Calculated properties

BaZnSiS4 [Ama2] by r2SCAN+rVV10 => total magnetic moment per atom 0.00 μB/atom